Formula, System, Functional, Remark, κL at 200 K [W m-1 K-1], κL at 400 K [W m-1 K-1], κL at 600 K [W m-1 K-1]
4H-carborundum, "beryllium on the carbon site (Be_C), 4H polytype, quasi-cubic (k) C site, charge -2, no free-carrier scattering, 1e20 defects/cm³, averaged over directions", PBEsol (partly with r2SCAN force constants) + T-matrix and Boltzmann transport, the same calculation in r2SCAN missed its lab check on dopants that give free carriers; the defect's scattering is probably a little low; the change in the bonds probably reaches beyond the atoms calculated, 445, 176, 114